DFT results

Formula & Space group & Theory & Result \\
\hline
Fe₃Mo & Fm3̄m & r²SCAN & distance between nearest iron atoms 2.54 Å; closest Mo–Fe contact distance 2.54 Å \\
CuErSi & P6₃/mmc & r²SCAN & closest Cu–Si contact distance 2.36 Å; closest Er–Cu contact distance 3.00 Å \\
MnP₂RbS₇ & C2 & r2SCAN+rVV10 & closest P–S contact distance 2.00 Å; closest Mn–S contact distance 2.36 Å; closest Rb–S contact distance 3.38 Å \\
TiSbTe & Immm & r²SCAN & distance between nearest antimony atoms 2.81 Å; closest Ti–Te contact distance 2.83 Å \\
Rb2NdSmS4 & P2/m & r2SCAN+rVV10 & closest Sm–S contact distance 2.83 Å; closest Nd–S contact distance 2.85 Å; closest Rb–S contact distance 3.31 Å \\
In₂Nb₄Ta₅ & C2/m & r²SCAN & closest Ta–Nb contact distance 2.79 Å; distance between nearest tantalum atoms 2.84 Å; closest Ta–In contact distance 2.93 Å \\
Br₂I₂Rb₆Se & C2/m & r2SCAN+rVV10 & closest Rb–Se contact distance 3.25 Å; closest Rb–Br contact distance 3.39 Å; closest Rb–I contact distance 3.68 Å \\
Ga₄La₃Sn₂ & C2/m & r²SCAN & distance between nearest gallium atoms 2.50 Å; closest Ga–Sn contact distance 2.68 Å; closest La–Ga contact distance 3.11 Å \\
F₈Mg₃Rb₂ & C2/m & r²SCAN & closest Mg–F contact distance 1.97 Å; closest Rb–F contact distance 2.68 Å \\
KYP₄O₁₂ (potassium yttrium polyphosphate) & C2/c & r²SCAN & closest P–O contact distance 1.48 Å; closest Y–O contact distance 2.33 Å; closest K–O contact distance 2.73 Å \\
Cu₃FeS₈ & R3̄ & r²SCAN & distance between nearest sulfur atoms 2.01 Å; closest Fe–S contact distance 2.30 Å; closest Cu–S contact distance 2.40 Å \\
AuBi₄Ni & C2/c & r2SCAN+rVV10 & closest Ni–Bi contact distance 2.70 Å; closest Au–Bi contact distance 2.98 Å \\
AlCsHg₂S₄ & I222 & r2SCAN+rVV10 & closest Al–S contact distance 2.27 Å; closest Hg–S contact distance 2.36 Å; closest Cs–S contact distance 3.50 Å \\
Ag₂CuIn₃La₃ & P6̄2m & r²SCAN & closest Cu–In contact distance 2.83 Å; closest Ag–In contact distance 3.05 Å; closest La–Cu contact distance 3.17 Å \\
Eu(HF2)2 & Fddd & r²SCAN & closest H–F contact distance 1.14 Å; closest Eu–F contact distance 2.51 Å \\
Hf₆InZn & P4/mmm & r²SCAN & distance between nearest hafnium atoms 3.03 Å; closest Hf–Zn contact distance 3.03 Å; closest Hf–In contact distance 3.08 Å \\
RbTlNpBr6 & P-31c & r2SCAN+rVV10 & closest Np–Br contact distance 2.77 Å; closest Tl–Br contact distance 3.29 Å; closest Rb–Br contact distance 3.41 Å \\
KCmTe₂ & R3̄m & r2SCAN+rVV10 & Cm–Te nearest-neighbor distance 3.15 Å; closest K–Te contact distance 3.49 Å \\
Br₉Cs₃KPu₂ & P1̄ & r2SCAN+U & closest Pu–Br contact distance 2.88 Å; closest K–Br contact distance 3.10 Å; closest Cs–Br contact distance 3.77 Å \\
Co3NiB4 & Pm & r²SCAN & distance between nearest boron atoms 1.80 Å; closest Co–B contact distance 2.07 Å; closest Ni–B contact distance 2.07 Å \\
Ac3AgHg2 & Cmmm & r²SCAN & closest Ac–Ag contact distance 3.42 Å; closest Ac–Hg contact distance 3.47 Å \\
FHSr₂Te & I4̄m2 & r²SCAN & closest Sr–F contact distance 2.48 Å; closest Sr–H contact distance 2.48 Å; closest Sr–Te contact distance 3.52 Å \\
Ag₂LaSr₂ & P4/mbm & r²SCAN & distance between nearest silver atoms 2.90 Å; closest La–Ag contact distance 3.29 Å; closest Sr–Ag contact distance 3.43 Å \\
GaNbY & P4/nmm & r²SCAN & closest Nb–Ga contact distance 2.83 Å; closest Y–Ga contact distance 2.96 Å \\
AuNiSn & F4̄3m & r²SCAN & closest Ni–Au contact distance 2.60 Å; closest Ni–Sn contact distance 2.60 Å \\
MgMnCrS4 & C2/c & r²SCAN & closest Mn–S contact distance 2.35 Å; closest Cr–S contact distance 2.41 Å; closest Mg–S contact distance 2.41 Å \\
V9O21(PO4) & I-4 & r²SCAN & closest P–O contact distance 1.54 Å; closest V–O contact distance 1.59 Å \\
Mn2Rh9Pd & P4/mmm & r²SCAN & closest Mn–Rh contact distance 2.68 Å; distance between nearest rhodium atoms 2.68 Å; closest Rh–Pd contact distance 2.69 Å \\
CdCs₂F₆Rb & Fm3̄m & r²SCAN & closest Cd–F contact distance 2.13 Å; closest Rb–F contact distance 2.61 Å; closest Cs–F contact distance 3.36 Å \\
MgSn₃ & Pm3̄m & r²SCAN & closest Mg–Sn contact distance 3.30 Å \\
Hf₆Ir₅Mo & Cmmm & r²SCAN & closest Hf–Ir contact distance 2.82 Å; closest Hf–Mo contact distance 2.83 Å \\
Au₄In₉Sr₁₁ & Cmmm & r²SCAN & distance between nearest indium atoms 3.08 Å; closest Sr–Au contact distance 3.08 Å; closest Au–In contact distance 3.14 Å; closest Sr–In contact distance 3.47 Å \\